First-principles data

We ran LAK on r2SCAN geometries on an O atom (bonded to 2 In and 2 Zn; 2.74 Å from the defect) at an O vacancy holding two H (charge +2; as one H on metal and a hydroxyl; the missing O was bonded to 2 In and 2 Zn; nearest metals Zn at 1.9 Å, In at 2.2 Å, In at 2.2 Å, Zn at 2.6 Å and Zn at 3.5 Å) in amorphous In-Ga-Zn oxide (In:Ga:Zn = 2:1:1) (remark: such values missed their lab check; a learned potential made the glass) and found that its ¹⁷O NMR quadrupolar coupling parameter C_Q is 1.98 MHz.
When an O atom (bonded to 1 Ga and 2 Zn at 1.84 to 1.92 Å) in underdense amorphous InGaZnO4 of density 5.24 g/cm³ (no defects, quench #4) is calculated with r2SCAN with semicore states (remark: such values missed their lab check; a learned potential made the glass), the ¹⁷O NMR quadrupolar coupling parameter C_Q is 5.35 MHz.
When an O atom (bonded to 2 In and 1 Ga at 1.85 to 2.15 Å) in amorphous mixed oxide of indium, gallium and zinc in the atomic proportions 10:1:1 (no defects, quench #4) is calculated with HSE06 on r2SCAN geometries (remark: such values missed their lab check; a learned potential made the glass), the ¹⁷O NMR quadrupolar coupling parameter C_Q is 4.92 MHz.
We ran LAK on r2SCAN geometries on an O atom (bonded to 2 In and 1 Ga at 1.83 to 2.11 Å) in amorphous In-Ga oxide (In:Ga = 2:1) (defect-free, quenched sample 2) (remark: such values missed their lab check; a learned potential made the glass) and found that its ¹⁷O NMR quadrupolar coupling parameter C_Q is 4.05 MHz.
When an O atom (bonded to 1 Ga and 3 Zn; 2.67 Å from the defect) at an O vacancy holding two H (charge +2; as one H on metal and a hydroxyl; the missing O was bonded to 4 Zn; nearest metals Zn at 2.1 Å, Zn at 2.2 Å, Zn at 2.3 Å, Zn at 2.8 Å and Zn at 3.7 Å) in Ga-Zn-O in the amorphous phase (Ga:Zn at. ratio 1:5) is calculated with HSE06 on r2SCAN geometries (remark: such values missed their lab check; a learned potential made the glass), the ¹⁷O NMR quadrupolar coupling parameter C_Q is 2.47 MHz.
We ran LAK on r2SCAN geometries on an O atom (bonded to 2 Ga and 1 Zn; 3.85 Å from the defect) at an O vacancy (charge 0; the missing O was bonded to 1 Ga and 2 Zn; nearest metals Zn at 1.4 Å, Ga at 1.5 Å, Zn at 2.2 Å, Ga at 3.2 Å and Ga at 3.5 Å) in amorphous Ga-Zn oxide (Ga:Zn = 1:2) (remark: such values missed their lab check; a learned potential made the glass) and found that its ¹⁷O NMR quadrupolar coupling parameter C_Q is 5.22 MHz.
When an O atom (bonded to 1 In and 3 Ga; 2.82 Å from the defect) at interstitial H (charge -1; as H on metal; nearest metals Ga at 1.6 Å, Ga at 2.2 Å, Ga at 3.2 Å, Ga at 3.3 Å and In at 3.4 Å) in amorphous mixed oxide of indium, gallium and zinc in the atomic proportions 1:4:1 is calculated with HSE06 on r2SCAN geometries (remark: such values missed their lab check; a learned potential made the glass; usually not the lowest form at this charge; includes a lasting rearrangement of the glass), the ¹⁷O NMR quadrupolar coupling parameter C_Q is 3.90 MHz.
We ran HSE06 on r2SCAN geometries on an O atom (bonded to 2 In and 2 Ga; 3.09 Å from the defect) at an O vacancy holding one H (charge -1; as H on metal; the missing O was bonded to 2 Ga and 1 Zn; nearest metals In at 1.8 Å, Zn at 2.1 Å, Ga at 2.7 Å, In at 3.0 Å and Ga at 3.1 Å) in amorphous mixed oxide of indium, gallium and zinc in the atomic proportions 1:1:2 (remark: such values missed their lab check; a learned potential made the glass; it may ionize in a larger cell; metals trap two of the electrons, and in HSE06 such forms are almost never as stable as charge +1) and found that its ¹⁷O NMR quadrupolar coupling parameter C_Q is 1.65 MHz.